DFT results

With r2SCAN+rVV10, we obtain for vacancy-compensated Yb-doped ZrO₂ (monoclinic, P21/c) with 12.5% Yb on cation sites and 3.12% vacancies on O sites (fully relaxed Zr₂₈Yb₄O₆₂ supercell, one special quasi-random structure) an average Bader charge of Yb of 2.20 e, an average Bader charge of Zr of 2.67 e and an average Bader charge of O of -1.35 e. With r2SCAN+rVV10, we obtain for vacancy-compensated Yb-doped ZrO₂ (monoclinic, P21/c) with 18.8% Yb on cation sites and 4.69% vacancies on O sites (fully relaxed Zr₂₆Yb₆O₆₁ supercell, one special quasi-random structure) (remark: the monoclinic phase is strongly distorted) an average Bader charge of Yb of 2.21 e, an average Bader charge of Zr of 2.67 e and an average Bader charge of O of -1.36 e.